Computed values

PtSeS (Pm), Pm order with 46% unlike pairs
functional: PET-MAD-S 1.6 (machine-learned potential)
remark: doubtful: it includes the strain energy of another functional's geometry
formation energy from the elements: -0.46 eV atom⁻¹

monoclinic Pt2Cu3Au3 (P2/m)
functional: r2SCAN
formation energy from the elements: -0.04 eV atom⁻¹

tetragonal LaAg2InO2Se2 (P4mm)
functional: PBEsol
formation energy from the elements: -1.27 eV atom⁻¹

cubic Rb2SeI6 (Fm-3m)
functional: LDA
remark: doubtful: it includes the strain energy of another functional's geometry
formation energy from the elements: -1.01 eV atom⁻¹

PbIn2O4 (Fd-3m)
functional: MACE-MPA-0 (machine-learned potential)
formation energy from the elements: -1.57 eV atom⁻¹

tetragonal Sr2IrPtSi2 (P-4m2)
functional: HSE06
remark: doubtful: it includes the strain energy of another functional's geometry
formation energy from the elements: -0.82 eV atom⁻¹

monoclinic NaRuO3 (P2_1/c)
functional: PBEsol
formation energy from the elements: -1.18 eV atom⁻¹

tetragonal MoNi2Ga (P4/mmm)
functional: RPA@r²SCAN
formation energy from the elements: -0.17 eV atom⁻¹

trigonal BaPbAu2As2 (P-3m1)
functional: PBEsol
formation energy from the elements: -0.50 eV atom⁻¹

rhombohedral Hf2TaMn3 (R-3m)
functional: optPBE-vdW
formation energy from the elements: -0.22 eV atom⁻¹

YScIn6 (P4/mmm)
functional: WC
formation energy from the elements: -0.42 eV atom⁻¹

ZnCd3Ta2Pd18 (I4mm)
functional: SOGGA11
remark: doubtful: it includes the strain energy of another functional's geometry
formation energy from the elements: -0.37 eV atom⁻¹